{"formula": "Ba2Bi2O2S3", "sg": "C2/m", "xc": "MACE-MPA-0 (machine-learned potential)", "atomic volume [Å³/atom]": 25.8}
{"formula": "Ba2Au3Ga", "sg": "Pmm2, No. 25", "xc": "HSE", "atomic volume [Å³/atom]": 28.6}